First-principles data

| Compound | Case | Functional | Remark | log10(r_net / s⁻¹) per site at 150 °C, competing reactions neglected | log10(r_net / s⁻¹) per site at 250 °C, competing reactions neglected | log10(r_net / s⁻¹) per site at 350 °C, competing reactions neglected | log10(r_net / s⁻¹) per site at 450 °C, competing reactions neglected |
|---|---|---|---|---|---|---|---|
| amorphous Al2O3 with 7.2 OH per nm² | reaction C3H9OSi* + H2 → C3H10OSi + H* at a full inhibitor layer of chlorotrimethylsilane (bound by SiMe3Cl + H* → SiC3H9* + HCl; 2.7 per nm²), 1.11 nm² cell, gas at 10 Pa | transition-state theory on rev-vdW-DF2//r2SCAN+rVV10 | r2SCAN+rVV10 missed its lab check on layers' densities and losses; one patch of a glass that a learned potential made; other bonds change too; the slab has a lower form | -18.4 | -14.2 | -11.5 | -9.6 |